Computed values

- B2 O6 Ti1 Tl2 [R-3m]: r2SCAN+rVV10 energy spacing of the two uppermost valence bands 0.36 eV
- Ho1 Lu2 N3 [P-3m1]: r2SCAN energy spacing of the two uppermost valence bands 0.00 eV